r2SCAN run on amorphous InGaZnO4 (a-InGaZnO4), O atom (bonded to 2 In and 2 Zn; 3.95 Å from the defect) at interstitial H (charge -1; as a hydroxyl; nearest metals Zn at 2.1 Å, Ga at 2.4 Å, In at 2.5 Å, Zn at 2.6 Å and Zn at 2.7 Å) (remark: such values missed their lab check; a learned potential made the glass; metals trap two of the electrons, and in HSE06 such forms are almost never as stable as charge +1; includes a lasting rearrangement of the glass) finished: ¹⁷O quadrupolar coupling constant C_Q = 2.64 MHz, quadrupolar asymmetry = 0.64